First-principles data

formula	symmetry	theory	magnetic moment [μB/atom]
CdSnI$_{4}$	Pmma, #51	optB86b-vdW	0.00
orthorhombic WTaNaS4	Pmma, orthorhombic	DFT (r2SCAN)	0.00
NaInS$_{2}$	I$\bar{4}$2d, #122	DFT (r2SCAN)	0.00
LuMgF5	Pmma	DFT (r2SCAN)	0.00